Calculated properties

Si(110) with adsorbed H covering the rest of the surface, band of the antisymmetric Si-H stretch of SiH3 bonded to Si (2 modes per cell) at the reacting site before the step Si2H5* → SiH* + SiH4(g) (at two bonded surface atoms (Si-Si2H5 and Si-H)), in-plane cell area of 1.3 nm² / rev-vdW-DF2 (remark: not checked against measurements) / infrared band strength per cell for out-of-plane polarisation: 44 km/mol
α-cristobalite SiO2(101) with 4.9 single silanols per nm², band of the bend of OH bonded to Si (mixed with the motion of the slab's own bonds; Si-O stretch of OH bonded to Si; 2 modes per cell) at the reacting site before the step O-H* + GaMe3 → O-GaMe2* + CH4, 1.6 nm² cell / r²SCAN+rVV10 (remark: not checked against measurements) / infrared band strength per cell for out-of-plane polarisation: 2.3 km/mol